formula	case	method	remark	ν̃_harm [cm⁻¹]
OH-terminated α-cristobalite SiO<sub>2</sub>(101) with 4.9 single Si-OH groups per nm²	band of the antisymmetric N-C stretch of CH3 bonded to N (mixed with the rock of CH3 bonded to N; the 3rd highest in wavenumber of 3 such; one mode per cell) at the reacting site after the step Hf-O-H* + SiH(NMe2)3 → Hf-O-SiH(NMe2)2* + HNMe2 (earlier: HfCl4 binds at O-H and loses Cl as HCl, then H2O replaces the grafted group's Cl with OH, releasing HCl (three times)), in-plane cell area of 1.6 nm²	GGA-PBEsol	such values missed their lab check in r2SCAN+rVV10; the product may have lower forms	1035